Simulation summary

| crystal | symmetry | theory | screened Coulomb repulsion μ |
|---|---|---|---|
| Co2BeSi | Fm-3m | a calculation of the electrons' pair interaction (RPA screening on LDA's bands) | 0.27 |